Simulation summary

DFT-PBE predicts that In₃NPAs (space group P3m1, no. 156) has a volume per atom of 23.7 Å^3/atom.
DFT-r2SCAN predicts that the (001) W₂Ta surface (space group Fmmm, no. 69) (13.5 Å thick film) has a work function of 4.91 eV.